Formula	System	Theory	Remark	Result
amorphous mixed oxide of indium, gallium and zinc in the atomic proportions 1:1:2	In atom (bonded to 5 O; to 6 O without the defect; 2.42 Å from the defect) at an O vacancy (charge +2; the missing O was bonded to 1 In, 1 Ga and 2 Zn; nearest metals Zn at 2.4 Å, In at 2.4 Å, Zn at 2.6 Å, Ga at 2.8 Å and Ga at 3.6 Å)	HSE06 on r2SCAN geometries	such values missed their lab check, which had only other elements; a learned potential made the glass; includes a lasting rearrangement of the glass	indium-115 quadrupolar coupling C_Q -363 MHz
amorphous mixed oxide of indium, gallium and zinc in the atomic proportions 3:2:1	In atom (bonded to 6 O at 2.05 to 2.44 Å), defect-free, melt-quenched sample 2	HSE06 on r2SCAN geometries	such values missed their lab check, which had only other elements; a learned potential made the glass; the sign means little, as η is near 1	indium-115 quadrupolar coupling C_Q 342 MHz
amorphous In2O3	In atom (bonded to 6 O; 3.99 Å from the defect) at interstitial H (charge -1; as a hydroxyl; nearest metals In at 2.6 Å, In at 2.7 Å, In at 2.8 Å, In at 2.9 Å and In at 3.0 Å)	HSE06 on r2SCAN geometries	such values missed their lab check, which had only other elements; a learned potential made the glass; metals trap two of the electrons, and in HSE06 such forms are almost never as stable as charge +1; includes a lasting rearrangement of the glass	indium-115 quadrupolar coupling C_Q -202 MHz
amorphous mixed oxide of indium, gallium and zinc in the atomic proportions 2:2:1	In atom (bonded to 6 O at 2.10 to 2.29 Å), defect-free, melt-quenched sample 3	r2SCAN with semicore states	such values missed their lab check, which had only other elements; a learned potential made the glass; the sign means little, as η is near 1	indium-115 quadrupolar coupling C_Q 161 MHz
amorphous In-Ga-Zn oxide (In:Ga:Zn = 2:1:1)	In atom (bonded to 6 O; 3.66 Å from the defect) at interstitial H (charge +1; as a hydroxyl; nearest metals Zn at 2.4 Å, Ga at 2.5 Å, In at 2.7 Å, Zn at 2.8 Å and Ga at 3.1 Å)	DFT (r2SCAN)	such values missed their lab check, which had only other elements; a learned potential made the glass	indium-115 quadrupolar coupling C_Q 204 MHz; asymmetry parameter of the nuclear quadrupole interaction 0.14
amorphous mixed oxide of indium, gallium and zinc in the atomic proportions 1:1:4	In atom (bonded to 5 O; 3.80 Å from the defect) at interstitial H (charge +1; as a hydroxyl; nearest metals Zn at 2.3 Å, Zn at 2.5 Å, Zn at 2.5 Å, In at 2.6 Å and Ga at 2.7 Å)	HSE06 on r2SCAN geometries	such values missed their lab check, which had only other elements; a learned potential made the glass	indium-115 quadrupolar coupling C_Q -287 MHz
amorphous InGaZnO4 (cooled at 3 K/ps)	In atom (bonded to 6 O at 2.11 to 2.39 Å), defect-free, quenched sample 7	LAK on r2SCAN geometries	such values missed their lab check, which had only other elements; a learned potential made the glass	indium-115 quadrupolar coupling C_Q 243 MHz
amorphous mixed oxide of indium, gallium and zinc in the atomic proportions 4:2:3	In atom (bonded to 5 O; 2.64 Å from the defect) at interstitial H (charge -1; as H on metal; nearest metals In at 1.8 Å, In at 2.0 Å, Ga at 2.1 Å, In at 2.6 Å and In at 3.5 Å)	HSE06 on r2SCAN geometries	such values missed their lab check, which had only other elements; a learned potential made the glass; usually not the lowest form at this charge	indium-115 quadrupolar coupling C_Q 139 MHz